Calculated properties

the reaction Ru(hfac)2(CO)2* → Ru(hfac)(CO)2* + hfac* on Ru(0001) precovered with 3.8 NH per nm² (1.59 nm² cell, hfac: hexafluoroacetylacetonate) was studied in harmonic transition-state theory on optB88-vdW//rev-vdW-DF2 (remark: the same calculation in rev-vdW-DF2 missed its lab check on clean surfaces' barriers; DFT didn't follow the whole path; may be too fast, as any rise to the separated fragments isn't counted), where its log10 of the forward rate constant in s⁻¹ at 200 °C equals 6.5, its log10 of the forward rate constant in s⁻¹ at 300 °C equals 7.9 and its log10 of the forward rate constant in s⁻¹ at 400 °C equals 8.8. the reaction HCOOH* → CHOH* + O* on Ir(111) precovered with 1.9 (EtCp) per nm² (1.61 nm² cell) was studied in harmonic transition-state theory on rev-vdW-DF2 (remark: this method missed its lab check on clean surfaces' barriers), where its log10 of the forward rate constant in s⁻¹ at 200 °C equals 2.2, its log10 of the forward rate constant in s⁻¹ at 300 °C equals 3.6, its log10 of the forward rate constant in s⁻¹ at 400 °C equals 4.6 and its log10 of the backward rate constant in site⁻¹ s⁻¹ at 300 °C and unit coverages equals 6.9. Within harmonic transition-state theory on RPBE//rev-vdW-DF2, AlH(CH3)2* → AlH(CH3)* + CH3* on CH3-precovered (5.3 nm⁻²) Al/Ni-terminated NiAl(110) (A = 0.94 nm²) is found to have a log10 of the forward rate constant in s⁻¹ at 200 °C of 6.0, a log10 of the forward rate constant in s⁻¹ at 300 °C of 7.2, a log10 of the forward rate constant in s⁻¹ at 400 °C of 8.0, a log10 of the backward rate constant in site⁻¹ s⁻¹ at 300 °C and unit coverages of 9.8 and a decadic logarithm of the reactive sticking coefficient at 300 °C in the absence of blocking by the layer of -3.6. MoO2I* → MoOI* + O* on Mo(111) was studied in harmonic transition-state theory on RPBE//rev-vdW-DF2 (remark: a pose with a barely broken bond is lower), where its log10 of the forward rate constant in s⁻¹ at 200 °C equals 7.8, its log10 of the forward rate constant in s⁻¹ at 300 °C equals 8.7 and its log10 of the forward rate constant in s⁻¹ at 400 °C equals 9.4. Within harmonic transition-state theory on optB88-vdW//rev-vdW-DF2, SiHCl3* dissociation to SiHCl2* and Cl* on the Co/Si-terminated CoSi(100) surface at a preadsorbed CH2CHCH2 coverage of 3.4 nm⁻² (A = 1.17 nm²) (remark: the same calculation in rev-vdW-DF2 missed its lab check on clean surfaces' barriers; the layer rearranges into a higher form than its reference, and a lower one may exist; the barrier may be too high, as the path starts above the reactants' lowest state; the barrier may be too low, as DFT didn't follow the whole path) is found to have a log10 of the forward rate constant in s⁻¹ at 200 °C of 4.2, a log10 of the forward rate constant in s⁻¹ at 300 °C of 5.7, a log10 of the forward rate constant in s⁻¹ at 400 °C of 6.7 and a log10 of the backward rate constant in site⁻¹ s⁻¹ at 300 °C and unit coverages of 2.8. Within harmonic transition-state theory on RPBE//rev-vdW-DF2, the surface step Ru(C6H6)* → Ru* + C6H6* on the Al-terminated (100) facet of RuAl at 9.3 Al/nm² precoverage (A = 1.07 nm²) (remark: only an estimate, as no saddle converged) is found to have a log10 of the forward rate constant in s⁻¹ at 200 °C of 4.1, a log10 of the forward rate constant in s⁻¹ at 300 °C of 5.8, a log10 of the forward rate constant in s⁻¹ at 400 °C of 6.9 and a log10 of the backward rate constant in site⁻¹ s⁻¹ at 300 °C and unit coverages of 10.0. the reaction CH3CH2I* → CH3CHI* + H* on Rh(111) precovered with 6.0 Cl per nm² (1.01 nm² cell) was studied in harmonic transition-state theory on RPBE//rev-vdW-DF2, where its log10 of the forward rate constant in s⁻¹ at 200 °C equals -1.8, its log10 of the forward rate constant in s⁻¹ at 300 °C equals 0.6, its log10 of the forward rate constant in s⁻¹ at 400 °C equals 2.4 and its log10 of the backward rate constant in site⁻¹ s⁻¹ at 300 °C and unit coverages equals 8.3. Within harmonic transition-state theory on rev-vdW-DF2, the reaction MoH2Cp2* + H* → MoH2(Cp)* + CpH* on Mo/Si-terminated tetragonal MoSi2(110) (remark: this method missed its lab check on barriers; only an estimate, as no saddle converged) is found to have a lg(kf/s⁻¹) at 200 °C, site-normalised, unit coverages of 1.6, a lg(kf/s⁻¹) at 300 °C, site-normalised, unit coverages of 3.5, a lg(kf/s⁻¹) at 400 °C, site-normalised, unit coverages of 4.8 and a log10 of the backward rate constant in site⁻¹ s⁻¹ at 300 °C and unit coverages of 0.8. Within harmonic transition-state theory on optB88-vdW//rev-vdW-DF2, the reaction ZrCl3* → ZrCl2* + Cl* on Al-terminated D023-ZrAl3(110) (remark: the same calculation in rev-vdW-DF2 missed its lab check on barriers) is found to have a log10 of the forward rate constant in s⁻¹ at 200 °C of 8.4, a log10 of the forward rate constant in s⁻¹ at 300 °C of 9.1, a log10 of the forward rate constant in s⁻¹ at 400 °C of 9.7 and a log10 of the backward rate constant in site⁻¹ s⁻¹ at 300 °C and unit coverages of 7.4. Within harmonic transition-state theory on rev-vdW-DF2, the reaction SiF* → F* + Si* on Co/Si-terminated CoSi2(110) (remark: this method missed its lab check on barriers) is found to have a log10 of the forward rate constant in s⁻¹ at 200 °C of -2.1, a log10 of the forward rate constant in s⁻¹ at 300 °C of 0.5, a log10 of the forward rate constant in s⁻¹ at 400 °C of 2.4 and a log10 of the backward rate constant in site⁻¹ s⁻¹ at 300 °C and unit coverages of 5.5. Within harmonic transition-state theory on RPBE//rev-vdW-DF2, *Ta(CH3O)(NH2) → *Ta(CH3OH)(NH) on ε-TaN(10-11) (N-terminated) is found to have a log10 of the forward rate constant in s⁻¹ at 200 °C of -6.6, a log10 of the forward rate constant in s⁻¹ at 300 °C of -3.3, a log10 of the forward rate constant in s⁻¹ at 400 °C of -1.0 and a decadic logarithm of the backward rate coefficient in s⁻¹ at 300 °C of 8.9.